Simulation summary

Q: What does r2SCAN on HSE06 geometries give for the complex formed by Ca replacing Y and F replacing O in cubic yttria (charge -1, spin 1/2, on the Y site with 6 O at a mean 2.28 Å, about C1 symmetry, nucleus: Y with 5 O at 2.23 to 2.35 Å and 1 F at 2.34 Å, with the most spin) (remark: hardly checked against measurements for such a metal; the orbital term is left out, and may be large; the isotropic part lacks core polarization)?
A: The ⁸⁹Y isotropic hyperfine coupling constant is -33.4 MHz and the ⁸⁹Y uniaxial hyperfine constant (A∥ − a_iso)/2 is -3.66 MHz.